Computed values

Within LAK on r2SCAN geometries, an O atom (bonded to 2 In and 1 Ga; 2.71 Å from the defect) at interstitial H (charge -1; as H on metal; nearest metals In at 1.8 Å, In at 2.0 Å, Ga at 2.8 Å, In at 3.1 Å and Zn at 3.2 Å) in amorphous In-Ga-Zn oxide (In:Ga:Zn = 2:2:1) (remark: such values missed their lab check; a learned potential made the glass; usually not the lowest form at this charge; the sign means little, as η is near 1) is found to have a nuclear quadrupole coupling constant C_Q of ¹⁷O of -3.53 MHz.
Within HSE06 ΔSCF on r2SCAN geometries, the Sn-Sb pair (Sn$_{\mathrm{Si}}$–Sb$_{\mathrm{Si}}$) in c-elemental silicon (charge +1, atom: Sb with 3 Si at 2.54 Å and 1 Sn at 2.74 Å, part of the defect) (remark: such values missed their lab check, which had only other elements; one k-point can split like atoms by about 0.3 eV) is found to have a ΔE$_B$(Sb 3d) relative to Sb_Si (q = +1) of -0.15 eV.
Cl-atom loss on electron ionization of gaseous GeFCl$_3$ (products: GeFCl$_2$⁺ + Cl + 2 e⁻) was studied in ωB97M-V//ωB97X-D3(BJ) (remark: not checked against measurements), where its thermodynamic threshold energy at 0 K equals 12.72 eV.
the reaction CO* → C* + O* on Al-terminated γ-TiAl(110) was studied in rev-vdW-DF2 (remark: this method missed its lab check), where its forward activation barrier from the adsorbed reactant equals 0.35 eV and its E$_{TS}$ − E(gas-phase reactant) equals -1.25 eV.